Computed values

LAK on r2SCAN geometries gives an In atom (neighbours O at 2.08, 2.11, 2.14, 2.15 and 2.17 Å; nearest metal Zn at 2.84 Å; 5.93 Å from the defect) at an O vacancy holding one H (charge 0; as H on metal; the missing O was bonded to 2 In and 1 Ga; nearest metals Ga at 1.7 Å, In at 2.3 Å, In at 3.3 Å, Ga at 3.5 Å and Zn at 3.7 Å) in InGaZnO4 (amorphous, quench rate = 270 K/ps) (remark: not checked against measurements; a learned potential made the glass; the isotropic part lacks core polarization; this form is never the stable one in HSE06) an isotropic hyperfine parameter a for In-115 of 29.4 MHz, a weakest principal hyperfine coupling to the indium-115 nucleus of 28.2 MHz, a principal hyperfine parameter Aii of ¹¹⁵In (second largest in magnitude) of 29.5 MHz and a principal hyperfine parameter Aii of ¹¹⁵In (largest in magnitude) of 30.4 MHz.

transition-state theory on r2SCAN+rVV10 predicts that the reaction HfCpCl3 → Hf(C5H5)Cl2* + Cl* (HfCpCl3 = trichloro(cyclopentadienyl)hafnium) at a full inhibitor layer of aniline (bound by aniline → C6H6N* + ½ H2; 2.0 per nm²), less one molecule per cell, on clean tungsten (110) surface (1.48 nm² supercell, gas pressure 10 Pa) (remark: not checked against measurements; an upper limit; with estimated vibrations) has a log10(net TOF / s⁻¹) at 150 °C, without competing reactions of 4.1, a log10(net TOF / s⁻¹) at 250 °C, without competing reactions of 4.1 and a log10(net TOF / s⁻¹) at 350 °C, without competing reactions of 4.1.